Computed values

Calculations on a near-interface H-decorated N_C defect in the polar-face SiO2/4H-SiC stack (3.9 Å into the 4H-SiC from interface 1, the Si face, (0001), of 4H-SiC against SiO2) with DFT-HSE06 (remark: one site in one model; a metastable level; the passivant doesn't stay bonded at the defect; this method missed its lab check) yield a +1/0 CTL referenced to the 4H-SiC VBM of 0.59 eV.